Simulation summary

| Crystal | System | Functional | Remark | Result |
|---|---|---|---|---|
| the aqueous cleavage of the Si-B bond of Si(OH)3-BH3⁻ (a cluster model of boron-doped silicon) by HF2⁻ | 3 further explicit waters, etchant at 1 mol/L, direct path with no adduct | r2SCAN-D4/SMD//B3LYP-D4 | this method missed its lab check; continuum solvation is poor at so high a charge | Gibbs free energy of association of the separated reactants into the reactant complex at 25 °C 10.1 kJ mol⁻¹; Gibbs free energy change from the isolated reactants to the first transition state, which involves hydrogen transfer, at 25 °C 79.3 kJ mol⁻¹; ΔG (separated reactants → intermediate, bond uncleaved, T = 25 °C) 22.6 kJ mol⁻¹; Gibbs energy of the second transition state relative to the separated reactants (Si-F forms and Si-B breaks, 25 °C) 59.7 kJ/mol; Gibbs free energy of the product complex relative to the separated reactants at 25 °C -108.6 kJ mol⁻¹ |
| Si–N bond cleavage in Si(OH)3-NH2 (silicon nitride cluster model) via acid hydrolysis with aqueous H3O⁺ | no further explicit waters, etchant at 1 mol/L, associative path | ωB97M-V/C-PCM//B3LYP-D4 | this method missed its lab check; with so few waters the separated reactants lie too high, so the etchant seems too reactive | Gibbs free energy of association of the separated reactants into the reactant complex at 25 °C -91.4 kJ mol⁻¹; activation free energy from the separated reactants to the first transition state (Si–O bond formation) at 25 °C -89.1 kJ mol⁻¹; free energy of the adduct intermediate relative to the isolated reactants at 25 °C -84.6 kJ mol⁻¹; free energy of the second transition state (Si–N bond breaking and hydrogen transfer) with respect to the isolated reactants at 25 °C -17.3 kJ mol⁻¹; Gibbs free energy of the product complex relative to the separated reactants at 25 °C -163.8 kJ mol⁻¹ |
| splitting of SiF3–CH3 (a cluster mimicking low-k organosilica) at the Si–C bond by F⁻ in water | 3 extra explicit H2O, [etchant] = 1 M, associative pathway | ωB97M-V/SMD//B3LYP-D4 | this method missed its lab check | Gibbs free energy of association of the separated reactants into the reactant complex at 25 °C 35.6 kJ mol⁻¹; Gibbs energy of the first transition state relative to the separated reactants (Si-F forms and Si-O forms, 25 °C) 89.8 kJ/mol; free energy of the adduct intermediate relative to the isolated reactants at 25 °C 17.9 kJ mol⁻¹; G_rel(TS2) at 25 °C (Si–C bond rupture and H transfer, separated reactants = 0) 122.4 kJ mol⁻¹; Gibbs free energy of the product complex relative to the separated reactants at 25 °C -103.7 kJ mol⁻¹ |
| aqueous cleavage of the In-O bond of In(OH)2(H2O)-OGa(OH)2(H2O) (a cluster model of an oxide of In, Ga, Zn or Sn, such as IGZO or ITO) by oxalic acid | 3 added explicit waters, c(etchant) = 1 mol/L, via initial addition of the new group to the metal | ωB97M-V/SMD//B3LYP-D4 | this method missed its lab check; includes the metal's uptake of water; the metal may hold too few waters; forms with a further bridge, which can be much lower, were left out | Gibbs free energy of association of the separated reactants into the reactant complex at 25 °C -8.7 kJ mol⁻¹; activation free energy from the separated reactants to the first transition state (In–O bond formation) at 25 °C 12.5 kJ mol⁻¹; ΔG(INT1) at 25 °C relative to separated reactants (scissile bond intact, incoming non-water ligand coordinated to the metal) -48.1 kJ mol⁻¹; ΔG of the second intermediate vs. separated reactants (bond intact, new ligand other than H2O on the metal, 25 °C) -110.2 kJ mol⁻¹; Gibbs free energy change from the isolated reactants to transition state 3 (indium–oxygen bond scission) at 25 °C -38.4 kJ mol⁻¹; Gibbs free energy of the product complex relative to the separated reactants at 25 °C -72.9 kJ mol⁻¹ |
| aqueous Hf-O scission with HBr as the etching species (Hf(OH)3-OHf(OH)3 cluster for HfO2) | 1 M pre-complexed etchant, +3 explicit H2O, new metal-ligand bond forms first | LC-ωPBE-D3(BJ)/SMD//B3LYP-D4 | this method missed its lab check; includes the metal's uptake of water; the metal may hold too few waters; forms with a further bridge, which can be much lower, were left out | Gibbs free energy of association of the separated reactants into the reactant complex at 25 °C -110.1 kJ mol⁻¹; activation free energy from the separated reactants to the first transition state (Hf–Br bond formation) at 25 °C -86.4 kJ mol⁻¹; Gibbs energy with respect to the infinitely separated reactants of the intermediate with the bond intact and a new group other than water coordinated to the metal at 25 °C -133.2 kJ mol⁻¹; Gibbs free energy change ΔG on going from the separated reactants to the second TS (Hf–O scission) at 25 °C -75.5 kJ mol⁻¹; Gibbs free energy of the product complex relative to the separated reactants at 25 °C -94.2 kJ mol⁻¹ |
| cleavage of the Si–H bond in the Si(GeH3)(SiH3)(OH)–H cluster model of SiGe by OH⁻ in aqueous solution | 3 extra explicit H2O, [etchant] = 1 M, associative pathway | PBE0-D3(BJ)/SMD//B3LYP-D4 | this method missed its lab check | Gibbs free energy of association of the separated reactants into the reactant complex at 25 °C -15.2 kJ mol⁻¹; activation free energy ΔG‡ from the isolated reactants to TS1 at 25 °C (H transfer with formation of the Si-O bond) 38.3 kJ mol⁻¹; free energy of the adduct intermediate relative to the isolated reactants at 25 °C 5.3 kJ mol⁻¹; TS2 free energy referenced to the infinitely separated reactants (Si–H bond rupture and 2-fold H transfer, 25 °C) 37.6 kJ mol⁻¹; Gibbs free energy of the product complex relative to the separated reactants at 25 °C -77.2 kJ mol⁻¹ |
| Ge–Si oxidation by HO2⁻(aq) in SiGe modeled as the GeH(GeH3)2-SiH3 cluster | stepwise oxidation mechanism, 3 additional explicit waters, etchant concentration 1 mol/L | ωB97M-V/SMD//B3LYP-D4 | this method missed its lab check | Gibbs free energy of association of the separated reactants into the reactant complex at 25 °C 15.6 kJ mol⁻¹; activation free energy from the separated reactants to the first transition state (Si–O bond formation) at 25 °C 31.3 kJ mol⁻¹; ΔG(IM1) vs. separated reactants (bond intact, 25 °C) 18.7 kJ mol⁻¹; ΔG(INT2) vs. separated reactants (bond broken, site left vacant, 25 °C) 7.2 kJ mol⁻¹; Gibbs energy of the third transition state relative to the separated reactants (Ge-O forms and O-O breaks, 25 °C) 45.9 kJ/mol; Gibbs free energy of the product complex relative to the separated reactants at 25 °C -412.1 kJ mol⁻¹ |
| H3O⁺-mediated hydrolysis of the P–O bond of PH(O)(OCH2CH3)-OCH2CH3 in water | 3 extra explicit H2O, [etchant] = 1 M, associative pathway | r2SCAN-D4/SMD//B3LYP-D4 | this method missed its lab check; probably too high, as the hydronium must stay beside the bond | Gibbs free energy of association of the separated reactants into the reactant complex at 25 °C 14.3 kJ mol⁻¹; activation free energy from the separated reactants to the first transition state (P–O bond formation) at 25 °C 121.2 kJ mol⁻¹; ΔG(INT1, adduct) at 25 °C relative to separated reactants 95.9 kJ mol⁻¹; Gibbs energy ΔG of transition state 2 (transfer of hydrogen) relative to the infinitely separated reactants at 25 °C 94.8 kJ mol⁻¹; relative Gibbs energy of the adduct INT2 (25 °C, separated reactants as zero) 96.6 kJ mol⁻¹ |
| aqueous Mo-O scission with HCl as the etching species (MoO2(OH)-OMoO2OH cluster for MoO3) | 1 M pre-complexed etchant, +3 explicit H2O, new metal-ligand bond forms first | LC-ωPBE-D3(BJ)/SMD//B3LYP-D4 | this method missed its lab check; includes the metal's uptake of water; the metal may hold too few waters; forms with a further bridge, which can be much lower, were left out | Gibbs free energy of association of the separated reactants into the reactant complex at 25 °C 2.4 kJ mol⁻¹; activation free energy from the separated reactants to the first transition state (Mo–Cl bond formation) at 25 °C 20.9 kJ mol⁻¹; ΔG(INT1) at 25 °C relative to separated reactants (scissile bond intact, incoming non-water ligand coordinated to the metal) -16.8 kJ mol⁻¹; Gibbs energy ΔG of transition state 2 (transfer of hydrogen) relative to the infinitely separated reactants at 25 °C 16.4 kJ mol⁻¹; ΔG of the second intermediate vs. separated reactants (bond intact, new ligand other than H2O on the metal, 25 °C) 16.6 kJ mol⁻¹; Gibbs free energy change from the isolated reactants to transition state 3 (molybdenum–oxygen bond scission) at 25 °C 72.3 kJ mol⁻¹ |
| aqueous cleavage of the B-O bond of [B(OH)2F-OSiH3]⁻ (a cluster model of borosilicate glass) by water | 3 further explicit waters, in pure water, dissociative path | r2SCAN-D4/SMD//B3LYP-D4 | this method missed its lab check | Gibbs free energy of association of the separated reactants into the reactant complex at 25 °C 2.3 kJ mol⁻¹; Gibbs energy of the first transition state relative to the separated reactants (B-O breaks, 25 °C) 49.5 kJ/mol; Gibbs free energy of the intermediate (bond cleaved, nothing in its place) relative to the separated reactants at 25 °C 24.2 kJ mol⁻¹; G(TS2) − ΣG(isolated reactants) for the B–O bond-forming step at 25 °C 45.7 kJ mol⁻¹; Gibbs free energy of the product complex relative to the separated reactants at 25 °C 13.2 kJ mol⁻¹ |
| the aqueous cleavage of the Si-N bond of Si(NH2)2(OH)-NHSiH3 (a cluster model of silicon nitride) by acetic acid | 3 further explicit waters, etchant at 1 mol/L, associative path | ωB97M-V/SMD//B3LYP-D4 | this method missed its lab check | Gibbs free energy of association of the separated reactants into the reactant complex at 25 °C 6.4 kJ mol⁻¹; activation free energy from the separated reactants to the first transition state (Si–O bond formation) at 25 °C 38.9 kJ mol⁻¹; ΔG(INT1, adduct) at 25 °C relative to separated reactants 11.4 kJ mol⁻¹; Gibbs energy ΔG of transition state 2 (transfer of hydrogen) relative to the infinitely separated reactants at 25 °C 21.4 kJ mol⁻¹; relative Gibbs energy of the adduct INT2 (25 °C, separated reactants as zero) -7.0 kJ mol⁻¹; Int3 adduct free energy vs. free reactants (25 °C) -39.4 kJ mol⁻¹ |
| aqueous oxidation of the Si-Si bond of Si(BH3⁻)(SiH3)(OH)-SiH3 (a cluster model of silicon with boron) by H2O2 | 3 extra explicit waters, c(etchant) = 1 mol/L, oxidation in one step | r2SCAN-D4/SMD//B3LYP-D4 | this method missed its lab check | Gibbs free energy of association of the separated reactants into the reactant complex at 25 °C 10.6 kJ mol⁻¹; Gibbs energy of the transition state relative to the separated reactants (2 Si-O bonds form, Si-Si breaks, O-O breaks and 5 H transfers, 25 °C) 70.8 kJ/mol; Gibbs free energy of the product complex relative to the separated reactants at 25 °C -498.6 kJ mol⁻¹ |